Simulation summary

Q: What does r²SCAN+rVV10 with HSE06's edges give for V3N2 [R-3c, #167] (partner: GaN(10-10), face: (1 0 1))?
A: The Schottky barrier for electrons against GaN(10−10) by r2SCAN+rVV10 with HSE06's edges is 1.00 eV and the Schottky barrier for holes against GaN(10−10) by r2SCAN+rVV10 with HSE06's edges is 2.24 eV.

Q: What does r²SCAN+rVV10 with HSE06's edges give for Rh3InSn [R-3m, #166] (partner: GaN(10-10))?
A: The Schottky barrier for electrons against GaN(10−10) by r2SCAN+rVV10 with HSE06's edges is 1.77 eV and the Schottky barrier for holes against GaN(10−10) by r2SCAN+rVV10 with HSE06's edges is 1.47 eV.